Simulation summary

## YSbSe (space group I4/mmm)
WC results
calculated band gap: 0.0 eV